Computed values

Cs4FeSbO6 (space group Amm2)
functional: r²SCAN+U
formation energy per atom: -1.74 eV/atom

AuCs8In5Tl6 (space group R-3c, #167)
functional: r²SCAN+rVV10
formation energy per atom: -0.28 eV/atom

Ge2SbAs3 (space group Pmc21)
functional: r²SCAN+rVV10
formation energy per atom: -0.05 eV/atom

Fe3GeMg2N8Si2 (space group P1, #1)
functional: r2SCAN meta-GGA
formation energy per atom: -0.69 eV/atom

AlF6NOZn (space group P3, #143)
functional: HSE06+D3
formation energy per atom: -2.33 eV/atom

In2PbTl (space group P4/mmm, #123)
functional: r²SCAN+rVV10
formation energy per atom: 0.03 eV/atom

BaLa2S5Zn (space group I4/mcm, #140)
functional: r2SCAN meta-GGA
formation energy per atom: -2.18 eV/atom

NiO7Ti3 (space group P2_1/m, #11), non-spin-polarized
functional: HSE06 hybrid DFT
formation energy per atom: -2.74 eV/atom